DFT results

crystal	space group	functional	resistivity times mean free path, ρλ (in the basal plane) [10⁻¹⁶ Ω m²]	resistivity times mean free path, ρλ (along c) [10⁻¹⁶ Ω m²]
HfTiSi₂	P4/mmm	PBEsol	37.10	34.42
AlB2-type LuB2	P6/mmm	r2SCAN	10.40	12.48